Computed values

Q: What does LDA+SOC give for TiCo [Pnma, No. 62]?
A: The D(E) averaged from about 0.2 eV below to about 0.2 eV above EF is 0.835 states/eV per atom.

Q: What does DFT (r2SCAN) give for TiVB2 [Amm2, No. 38]?
A: The D(E) averaged from about 0.2 eV below to about 0.2 eV above EF is 0.448 states/eV per atom and the average Fermi velocity is 3.832 10⁵ m/s.

Q: What does optB86b-vdW give for MgLa2 [I4/mmm, No. 139]?
A: The D(E) averaged from about 0.2 eV below to about 0.2 eV above EF is 1.232 states/eV per atom and the average Fermi velocity is 3.309 10⁵ m/s.

Task: estimate the HISS result for Nb3Ni2 [P63/mmc, No. 194].
Answer: D(E) averaged from about 0.2 eV below to about 0.2 eV above EF 0.722 states/eV per atom

Q: What does r2SCAN-L give for IrAl2 [Fm-3m, No. 225] (+2% [111] uniaxial strain)?
A: The D(E) averaged from about 0.2 eV below to about 0.2 eV above EF is 0.424 states/eV per atom, the average Fermi velocity is 8.375 10⁵ m/s, the E(ε) − E(0) is 2.322 meV atom⁻¹ and the uniaxial stress (+ tensile, − compressive) is 2.406 GPa.

Q: What does HSE12s give for MgTi3Ir2NiIn2 [Amm2, No. 38]?
A: The D(E) averaged from about 0.2 eV below to about 0.2 eV above EF is 0.356 states/eV per atom.

Q: What does DFT (r2SCAN) give for Mo3Au2 [I4/mmm]?
A: The D(E) averaged from about 0.2 eV below to about 0.2 eV above EF is 0.648 states/eV per atom, the Hill-averaged shear modulus GH is 68.17 GPa, the E_Hill is 183.0 GPa, the single-crystal elastic constant C11 is 239.3 GPa, the single-crystal elastic constant C12 is 185.1 GPa and the single-crystal elastic constant C13 is 149.1 GPa.

Task: estimate the GFN1-xTB (tight binding) result for ordered Ge1.5Si1.5C2 [Imm2, No. 44] (strained +0.75% in shear between [010] and [100]).
Answer: D(E) averaged from about 0.2 eV below to about 0.2 eV above EF 0.130 states/eV per atom, E(ε) − E(0) 0.142 meV atom⁻¹ and tangential stress 0.445 GPa

Task: estimate the TPSS result for hexagonal ZrO [P-62m].
Answer: D(E) averaged from about 0.2 eV below to about 0.2 eV above EF 0.044 states/eV per atom

Task: estimate the DFT (r2SCAN) result for TiPd2 [I4/mmm, No. 139] (+1.5% [100] uniaxial strain).
Answer: D(E) averaged from about 0.2 eV below to about 0.2 eV above EF 0.589 states/eV per atom, average Fermi velocity 3.602 10⁵ m/s, E(ε) − E(0) -2.134 meV atom⁻¹ and uniaxial stress (+ tensile, − compressive) -1.575 GPa

Q: What does LDA (VWN) give for Re3Ge [I4/mmm] (on the lattice of Mn3Ge)?
A: The D(E) averaged from about 0.2 eV below to about 0.2 eV above EF is 0.821 states/eV per atom and the average Fermi velocity is 5.333 10⁵ m/s.

Task: estimate the DFT (r2SCAN) result for Ti2Co4AgIr [P4/mmm, No. 123].
Answer: D(E) averaged from about 0.2 eV below to about 0.2 eV above EF 0.896 states/eV per atom